First-principles data

r2SCAN predicts that an In atom (bonded to 5 O; to 6 O without the defect; 2.65 Å from the defect) at an O vacancy (charge +2; the missing O was bonded to 4 In; nearest metals In at 2.2 Å, In at 2.4 Å, In at 2.6 Å, In at 2.7 Å and In at 3.5 Å) in amorphous In-Ga-O with In:Ga = 2:1 (remark: not checked against measurements; a learned potential made the glass; without the cell's charged background, about 0.2 eV higher per unit of positive charge; with the core hole its sign may differ) has an initial-state chemical shift of the In 1s binding energy from its mean in the defect-free film of 0.48 eV and an initial-state chemical shift of the In 1s XPS binding energy from the same atom's defect-free value of 0.16 eV. r2SCAN gives an In atom (neighbours O at 2.09, 2.13, 2.22, 2.26 and 2.33 Å; H at 1.92 Å; nearest metal Zn at 2.92 Å; 1.92 Å from the defect) at interstitial H (charge -1; as H on metal; nearest metals In at 1.9 Å, In at 2.0 Å, In at 3.0 Å, Zn at 3.5 Å and Zn at 3.6 Å) in amorphous In-Ga-Zn oxide (In:Ga:Zn = 2:1:3) (remark: not checked against measurements; a learned potential made the glass; usually not the lowest form at this charge; includes a lasting rearrangement of the glass; without the cell's charged background, about 0.2 eV higher per unit of positive charge; with the core hole its sign may differ) an initial-state chemical shift of the In 1s binding energy from its mean in the defect-free film of -0.01 eV and an initial-state chemical shift of the In 1s XPS binding energy from the same atom's defect-free value of 0.07 eV. r2SCAN gives an In atom (neighbours O at 2.04, 2.15, 2.17, 2.31 and 2.34 Å; nearest metal Ga at 3.39 Å; 1.57 Å from the defect) at an O vacancy (charge +2; the missing O was bonded to 2 In and 1 Ga; nearest metals In at 1.6 Å, Ga at 2.6 Å, In at 2.6 Å, Ga at 3.1 Å and Ga at 3.6 Å) in amorphous In-Ga-O with In:Ga = 1:2 (remark: not checked against measurements; a learned potential made the glass; includes a lasting rearrangement of the glass; without the cell's charged background, about 0.2 eV higher per unit of positive charge; with the core hole its sign may differ) an initial-state chemical shift of the In 1s binding energy from its mean in the defect-free film of 0.73 eV and an initial-state chemical shift of the In 1s XPS binding energy from the same atom's defect-free value of 0.60 eV. r2SCAN gives an In atom (bonded to 5 O; 2.55 Å from the defect) at interstitial H (charge +1; as a hydroxyl; nearest metals Zn at 2.4 Å, In at 2.5 Å, Zn at 2.5 Å, In at 2.6 Å and Zn at 2.7 Å) in non-crystalline In–Ga–Zn oxide with [In]:[Ga]:[Zn] = 1:1:4 (remark: not checked against measurements; a learned potential made the glass; includes a lasting rearrangement of the glass; without the cell's charged background, about 0.2 eV higher per unit of positive charge; with the core hole its sign may differ) an initial-state chemical shift of the In 1s binding energy from its mean in the defect-free film of -0.16 eV and an initial-state chemical shift of the In 1s XPS binding energy from the same atom's defect-free value of 0.15 eV. r2SCAN gives an In atom (bonded to 6 O; 3.66 Å from the defect) at interstitial H (charge -1; as a hydroxyl; nearest metals Zn at 2.5 Å, In at 2.5 Å, Zn at 2.5 Å, In at 2.9 Å and Zn at 3.1 Å) in amorphous In-Zn-O with In:Zn = 2:1 (remark: not checked against measurements; a learned potential made the glass; it may ionize in a larger cell; metals trap two of the electrons, and in HSE06 such forms are almost never as stable as charge +1; without the cell's charged background, about 0.2 eV higher per unit of positive charge; with the core hole its sign may differ) an initial-state chemical shift of the In 1s binding energy from its mean in the defect-free film of 0.20 eV and an initial-state chemical shift of the In 1s XPS binding energy from the same atom's defect-free value of 0.25 eV. r2SCAN gives an In atom (bonded to 5 O; to 6 O without the defect; 2.66 Å from the defect) at an O vacancy (charge +2; the missing O was bonded to 4 In; nearest metals In at 2.1 Å, In at 2.4 Å, In at 2.4 Å, In at 2.7 Å and In at 3.6 Å) in non-crystalline In–Ga–Zn oxide with [In]:[Ga]:[Zn] = 10:1:1 (remark: not checked against measurements; a learned potential made the glass; without the cell's charged background, about 0.2 eV higher per unit of positive charge; with the core hole its sign may differ) an initial-state chemical shift of the In 1s binding energy from its mean in the defect-free film of 0.20 eV and an initial-state chemical shift of the In 1s XPS binding energy from the same atom's defect-free value of 0.25 eV. r2SCAN predicts that an In atom (bonded to 5 O; 3.64 Å from the defect) at an O vacancy (charge +2; the missing O was bonded to 2 In and 1 Zn; nearest metals Zn at 2.3 Å, In at 2.3 Å, In at 2.5 Å, Zn at 3.0 Å and Zn at 3.1 Å) in amorphous In-Zn-O with In:Zn = 5:1 (remark: not checked against measurements; a learned potential made the glass; without the cell's charged background, about 0.2 eV higher per unit of positive charge; with the core hole its sign may differ) has an initial-state chemical shift of the In 1s binding energy from its mean in the defect-free film of -0.15 eV and an initial-state chemical shift of the In 1s XPS binding energy from the same atom's defect-free value of 0.05 eV. r2SCAN gives an In atom (bonded to 6 O; to 5 O without the defect; 3.08 Å from the defect) at interstitial H (charge -1; as a hydroxyl; nearest metals Zn at 2.2 Å, Zn at 2.4 Å, Zn at 2.5 Å, In at 3.0 Å and In at 3.1 Å) in amorphous In-Ga-Zn oxide (In:Ga:Zn = 3:2:1) (remark: not checked against measurements; a learned potential made the glass; the structure isn't a minimum in HSE06; it may ionize in a larger cell; metals trap two of the electrons, and in HSE06 such forms are almost never as stable as charge +1; without the cell's charged background, about 0.2 eV higher per unit of positive charge; with the core hole its sign may differ) an initial-state chemical shift of the In 1s binding energy from its mean in the defect-free film of -0.13 eV and an initial-state chemical shift of the In 1s XPS binding energy from the same atom's defect-free value of -0.08 eV. r2SCAN gives an In atom (bonded to 6 O; 3.50 Å from the defect) at an O vacancy with one H 2.5 Å away (charge -1; as H on metal; the missing O was bonded to 2 In, 1 Ga and 1 Zn; the metals nearest to the vacant site are In at 1.6 Å, Ga at 1.7 Å, Zn at 2.3 Å, In at 2.6 Å and In at 3.5 Å) in amorphous In-Ga-Zn oxide (In:Ga:Zn = 2:3:1) (remark: not checked against measurements; a learned potential made the glass; metals trap two of the electrons, and in HSE06 such forms are almost never as stable as charge +1; without the cell's charged background, about 0.2 eV higher per unit of positive charge; with the core hole its sign may differ) an initial-state chemical shift of the In 1s binding energy from its mean in the defect-free film of -0.52 eV and an initial-state chemical shift of the In 1s XPS binding energy from the same atom's defect-free value of -0.12 eV. r2SCAN predicts that an In atom (bonded to 6 O; 3.57 Å from the defect) at an O vacancy holding one H (charge +1; as H on metal; the missing O was bonded to 2 In, 1 Ga and 1 Zn; nearest metals Ga at 1.6 Å, Zn at 2.1 Å, In at 2.4 Å, In at 2.5 Å and Ga at 3.2 Å) in non-crystalline In–Ga–Zn oxide with [In]:[Ga]:[Zn] = 4:1:1 (remark: not checked against measurements; a learned potential made the glass; without the cell's charged background, about 0.2 eV higher per unit of positive charge; with the core hole its sign may differ) has an initial-state chemical shift of the In 1s binding energy from its mean in the defect-free film of -0.25 eV and an initial-state chemical shift of the In 1s XPS binding energy from the same atom's defect-free value of -0.09 eV. r2SCAN predicts that an In atom (bonded to 6 O; 3.21 Å from the defect) at an O vacancy holding two H (charge +2; as one H on metal and a hydroxyl; the missing O was bonded to 1 In, 2 Ga and 1 Zn; nearest metals Ga at 1.7 Å, Zn at 2.0 Å, In at 2.2 Å, Ga at 2.9 Å and In at 3.8 Å) in amorphous In-Ga-Zn oxide (In:Ga:Zn = 2:1:1) (remark: not checked against measurements; a learned potential made the glass; without the cell's charged background, about 0.2 eV higher per unit of positive charge; with the core hole its sign may differ) has an initial-state chemical shift of the In 1s binding energy from its mean in the defect-free film of -0.49 eV and an initial-state chemical shift of the In 1s XPS binding energy from the same atom's defect-free value of 0.03 eV. r2SCAN gives an In atom (bonded to 5 O; 3.17 Å from the defect) at interstitial H (charge -1; as a hydroxyl; nearest metals Ga at 2.3 Å, In at 2.6 Å, In at 2.8 Å, In at 2.8 Å and Ga at 3.0 Å) in non-crystalline In–Ga–Zn oxide with [In]:[Ga]:[Zn] = 3:1:2 (remark: not checked against measurements; a learned potential made the glass; it may ionize in a larger cell; metals trap two of the electrons, and in HSE06 such forms are almost never as stable as charge +1; without the cell's charged background, about 0.2 eV higher per unit of positive charge; with the core hole its sign may differ) an initial-state chemical shift of the In 1s binding energy from its mean in the defect-free film of -0.06 eV and an initial-state chemical shift of the In 1s XPS binding energy from the same atom's defect-free value of -0.06 eV. r2SCAN gives an In atom (with a share of the trapped electrons; neighbours O at 2.07, 2.15, 2.31 and 2.58 Å; nearest metal In at 2.67 Å; 2.65 Å from the defect) at interstitial H (charge -1; as a hydroxyl; nearest metals In at 2.6 Å, Zn at 2.6 Å, In at 2.6 Å, In at 2.9 Å and Zn at 2.9 Å) in amorphous In-Zn-O with In:Zn = 1:1 (remark: not checked against measurements; a learned potential made the glass; metals trap two of the electrons, and in HSE06 such forms are almost never as stable as charge +1; includes a lasting rearrangement of the glass; without the cell's charged background, about 0.2 eV higher per unit of positive charge; with the core hole its sign may differ) an initial-state chemical shift of the In 1s binding energy from its mean in the defect-free film of 0.50 eV and an initial-state chemical shift of the In 1s XPS binding energy from the same atom's defect-free value of 0.43 eV. r2SCAN predicts that an In atom (bonded to 6 O; 3.81 Å from the defect) at interstitial H (charge -1; as H on metal; nearest metals Zn at 1.7 Å, In at 1.8 Å, Zn at 2.8 Å, Ga at 3.1 Å and In at 3.2 Å) in amorphous In-Ga-Zn oxide (In:Ga:Zn = 3:1:1) (remark: not checked against measurements; a learned potential made the glass; usually not the lowest form at this charge; without the cell's charged background, about 0.2 eV higher per unit of positive charge; with the core hole its sign may differ) has an initial-state chemical shift of the In 1s binding energy from its mean in the defect-free film of 0.00 eV and an initial-state chemical shift of the In 1s XPS binding energy from the same atom's defect-free value of 0.08 eV. r2SCAN gives an In atom (neighbours O at 2.15, 2.18, 2.24 and 2.25 Å; H at 1.74 Å; nearest metal In at 3.18 Å; 1.74 Å from the defect) at two interstitial H from a split H2 (charge 0; as one H on metal and a hydroxyl; the metals nearest to either H are In at 1.7 Å, In at 2.7 Å, In at 2.8 Å, In at 2.9 Å and In at 3.2 Å) in amorphous In2O3 (remark: not checked against measurements; a learned potential made the glass; includes a lasting rearrangement of the glass; with the core hole its sign may differ) an initial-state chemical shift of the In 1s binding energy from its mean in the defect-free film of 0.33 eV and an initial-state chemical shift of the In 1s XPS binding energy from the same atom's defect-free value of 0.01 eV. r2SCAN predicts that an In atom (bonded to 5 O; 2.58 Å from the defect) at an O vacancy (charge +2; the missing O was bonded to 2 In and 2 Zn; nearest metals Zn at 2.3 Å, Zn at 2.4 Å, In at 2.5 Å, In at 2.6 Å and Zn at 2.9 Å) in amorphous In-Zn-O with In:Zn = 1:3 (remark: not checked against measurements; a learned potential made the glass; without the cell's charged background, about 0.2 eV higher per unit of positive charge; with the core hole its sign may differ) has an initial-state chemical shift of the In 1s binding energy from its mean in the defect-free film of 0.17 eV and an initial-state chemical shift of the In 1s XPS binding energy from the same atom's defect-free value of 0.27 eV. r2SCAN gives an In atom (bonded to 6 O; 3.15 Å from the defect) at interstitial H (charge +1; as a hydroxyl; nearest metals In at 2.4 Å, In at 2.4 Å, In at 2.8 Å, In at 2.9 Å and In at 2.9 Å) in amorphous In-Ga oxide (In:Ga = 3:1) (remark: not checked against measurements; a learned potential made the glass; without the cell's charged background, about 0.2 eV higher per unit of positive charge; with the core hole its sign may differ) an initial-state chemical shift of the In 1s binding energy from its mean in the defect-free film of 0.42 eV and an initial-state chemical shift of the In 1s XPS binding energy from the same atom's defect-free value of 0.33 eV. r2SCAN gives an In atom (bonded to 6 O; 3.98 Å from the defect) at an O vacancy with one H 3.4 Å away (charge -1; as H on metal; the missing O was bonded to 3 In and 1 Ga; the metals nearest to the vacant site are Ga at 1.5 Å, Zn at 1.9 Å, Ga at 2.2 Å, Zn at 3.2 Å and Ga at 3.3 Å) in amorphous InGaZnO4 (remark: not checked against measurements; a learned potential made the glass; metals trap two of the electrons, and in HSE06 such forms are almost never as stable as charge +1; without the cell's charged background, about 0.2 eV higher per unit of positive charge; with the core hole its sign may differ) an initial-state chemical shift of the In 1s binding energy from its mean in the defect-free film of -0.26 eV and an initial-state chemical shift of the In 1s XPS binding energy from the same atom's defect-free value of -0.26 eV.